Within HSE06, the beryllium–manganese complex (Be$_\text{i}$–Mn$_\text{Ga}$) in wurtzite gallium(III) nitride (space group No. 186) (charge +2, spin 2, about Cs symmetry, nucleus: Be with 3 N at 1.64 to 1.68 Å and 6 Ga at 2.24 to 2.61 Å, part of the defect, 3.84 Å from the atom with the most spin) is found to have an A$_{iso}$(⁹Be) of -1.18 MHz, a ⁹Be anisotropic hyperfine parameter b (A∥ = a + 2b) of -0.25 MHz, a quadrupole interaction constant eQV_zz/h for ⁹Be of 1.85 MHz, an electric field gradient asymmetry parameter of 0.16, an integrated spin magnetization in the atom's Voronoi volume of 0.012 electrons and a PAW-sphere s spin population of the atom of 0.003 electrons.
Within DD-PBE0 on HSE06 geometries, Be on Si's site next to Be on Si's site in 4H-SiC (space group P63mc) (4H polytype, charge -1, spin 1/2, on the hexagonal site of Si and the hexagonal site of Si, about C1 symmetry, nucleus: Be with 3 C at 1.73 to 1.89 Å, part of the defect, 2.17 Å from the atom with the most spin) is found to have an A$_{iso}$(⁹Be) of 2.79 MHz, a ⁹Be anisotropic hyperfine parameter b (A∥ = a + 2b) of -1.62 MHz, a quadrupole interaction constant eQV_zz/h for ⁹Be of 1.31 MHz and an integrated spin magnetization in the atom's Voronoi volume of 0.065 electrons.